Simulation summary

compound	symmetry	system	method	mean Al 2p3/2 binding energy with a core hole [eV]	range of the Al 2p3/2 binding energies over the sites [eV]
Al1 Pt2 Tm1	No. 194	element: Al	r2SCAN, with a core hole	72.47	0.00
Li5Rh2AlSi2	R3m	element: Al	r2SCAN, with a core hole	72.55	0.00